| formula | symmetry | system | theory | result |
|---|---|---|---|---|
| SnGe5Si8 | R3m, No. 160 | - | optPBE-vdW | average DOS within approximately ±0.4 eV of the Fermi level 0.095 states/eV per atom |
| LuRhSn | P31m, No. 157 | - | BEEF-vdW | average DOS within approximately ±0.4 eV of the Fermi level 0.556 states/eV per atom |
| CuAl2-type Ta2Ni | - | - | MS0 | average DOS within approximately ±0.4 eV of the Fermi level 0.883 states/eV per atom |
| HfCoNi3Ga3 | I212121, No. 24 | - | DFT (PBEsol) | average DOS within approximately ±0.4 eV of the Fermi level 0.643 states/eV per atom; energy of mixing ΔE_mix (reference states: HfCo4Ga3 and HfNi4Ga3, both in space group P4/mmm) 8.639 meV per atom |
| Mg4YPt5 | P4/mmm, No. 123 | - | DFT (PBEsol) | average DOS within approximately ±0.4 eV of the Fermi level 0.308 states/eV per atom |
| Pt3NiAl4 | P4/mmm | - | optB88-vdW | average DOS within approximately ±0.4 eV of the Fermi level 0.378 states/eV per atom |
| Nb4CoAs | P4/mcc, No. 124 | As_Nb^{0} center, calculated in a cell of 24 atoms | r²SCAN+rVV10 | average DOS within approximately ±0.4 eV of the Fermi level 0.731 states/eV per atom |
| Zr5Al3N | P63/mcm | Ge substituting for Al, 1 in 12 | DFT (r2SCAN) | average DOS within approximately ±0.4 eV of the Fermi level 0.633 states/eV per atom |
| Ca2Pt4Ga3Al | P-4m2, No. 115 | Ca_i^{0} center, calculated in a cell of 30 atoms | hybrid DFT (HSE06) | average DOS within approximately ±0.4 eV of the Fermi level 0.316 states/eV per atom |
| Ti3Se | P1, No. 1 | Te_Se center, 1 in every 8 substituted | optPBE-vdW | average DOS within approximately ±0.4 eV of the Fermi level 0.906 states/eV per atom |
| HfVTa2Ge2 | I4mm, No. 107 | - | MS2 | average DOS within approximately ±0.4 eV of the Fermi level 0.516 states/eV per atom |
| UFeAs2 | P4/nmm, No. 129 | Co_Fe center, x_Co = 25% | DFT-LDA | average DOS within approximately ±0.4 eV of the Fermi level 1.728 states/eV per atom; spin polarization ratio near the Fermi energy -1.96 % |